Simulation summary

With PBEsol on r²SCAN+rVV10 geometries, we obtain for an MFM capacitor at 0 V (ferroelectric: Pca21 HfO₂ (001), both electrodes: Si-terminated MoSi₂ (001)) (8 cation planes thick, tetragonal MoSi2 strained to fit the film, abrupt single-domain model, polarization counted from cubic fluorite, polarized from bottom to top, with one O moved from the film's outermost layer into the electrode at the top interface, one per 52 Å², neutral cell) (remark: the same calculation in r2SCAN+rVV10 missed its lab check) a ΔE for O transfer (film → electrode) of 4.17 eV.
Calculations on a shorted capacitor of polar (Pca21) Hf0.5Zr0.5O2 (001) between Nb-ended NbN(111) electrodes (8 cation planes thick, ordered alloy, rock-salt NbN strained to fit the film, abrupt single-domain model, polarization counted from cubic fluorite, polarized from bottom to top, with one O moved from the film's outermost layer into the electrode at the top interface, one per 79 Å², neutral cell) with spin-polarized r²SCAN+rVV10 on geometries relaxed without spin (remark: the same calculation in r2SCAN+rVV10 missed its lab check; an electrode reconstructed; includes a change in the film far from the defect) yield a ΔE for O transfer (film → electrode) of 2.46 eV.
Calculations on an orthorhombic (Pca2_1) Hf₀.₅Zr₀.₅O₂(001) ferroelectric capacitor with Zr-terminated ZrB₂(0001) electrodes at zero bias (8 cation planes thick, ordered alloy, AlB2-type ZrB2 strained to fit the film, abrupt single-domain model, polarization counted from cubic fluorite, polarized from bottom to top, with one O moved from the film's outermost layer into the electrode at the top interface, one per 79 Å², neutral cell) with spin-polarized r²SCAN+rVV10 on geometries relaxed without spin (remark: the same calculation in r2SCAN+rVV10 missed its lab check; the moved atom left the layer that it was put in; the film became distorted at an interface) yield a ΔE for O transfer (film → electrode) of 0.13 eV.